First-principles data

MN12-SX run on Hf2S3Se3Zr in #8 (remark: doubtful) finished: me* = 0.62 m_0